| Formula | Space group | Case | Functional | Remark | Result |
|---|---|---|---|---|---|
| HfZrO4 | Pc, no. 7 | H_i-Al_Zr pair, polar orthorhombic phase, Hf and Zr in alternate (001) planes, charge +1, spin 1/2, about C1 symmetry, nucleus: O with 1 H at 0.98 Å, 1 Al at 1.93 Å, 1 Hf at 2.37 Å and 1 Zr at 2.61 Å, 2.76 Å from the atom with the most spin | r2SCAN on HSE06 geometries | a lower, rearranged state exists; in a test radical the isotropic part was over 25% off the all-electron value | isotropic ¹⁷O hyperfine constant A_iso -6.42 MHz; ¹⁷O anisotropic hfi parameter (A∥ − a)/2 -4.20 MHz |
| HfSiO4 | I41/amd | N on O's site, net spin 1 μB at charge +2 and 0 μB at charge +1, in a metastable form at charge +1 | DD-r2SCAN | one charge is never the lowest (negative U); the same atoms are lower as another defect; such values missed their lab check | 0 K emission peak width (FWHM) for capture of a CBM electron by the +2 charge state 0.64 eV; free-to-bound emission linewidth at 0 K (hole capture in charge state +1) 0.62 eV |
| adsorbate-free Si(100) with tilted dimers in a p(2×2) arrangement | - | band of the skeletal bend at CH bonded to two C and Hf (the lower in wavenumber of 2 such; 2 modes per cell) at the reacting site after the step HfCp(NMe2)3 → Hf(C5H5)(NMe2)2* + NMe2*, cell covering 1.2 square nanometres | r2SCAN+rVV10 | the product may have lower forms | lowest harmonic frequency in the band 619 1/cm; highest harmonic normal-mode frequency within the band 630 1/cm |
| interstitial hydrogen near the interface between amorphous HfO2 and the underlying amorphous In2O3 | - | site in a-HfO2 at 3.4 Å from interface no. 1, bound to 1 O in the +1 state and to 2 Hf in the -1 state, Fermi energy at the a-In2O3 valence band edge, vs. H2 molecules | DFT (r2SCAN) | one site in one model; its depth differs with its charge; not checked against measurements | ΔEf, charge state +1 -2.26 eV |